crystal; case; method; remark; Ga 1s binding energy shift in the initial-state approximation, relative to the Ga mean in the pristine film [eV]; Ga 1s BE shift (initial state only, same atom, defective minus pristine) [eV]
a-InGaZnO4 at a low density of 4.75 g/cm³; "Ga atom (bonded to 4 O; 3.36 Å from the defect) at an O vacancy (charge 0; the missing O was bonded to 2 In and 1 Ga; nearest metals In at 1.5 Å, Ga at 1.9 Å, Zn at 3.0 Å, In at 3.1 Å and Ga at 3.4 Å)"; r2SCAN; "not checked against measurements; a learned potential made the glass; includes a lasting rearrangement of the glass; with the core hole its sign may differ"; -0.31; -0.09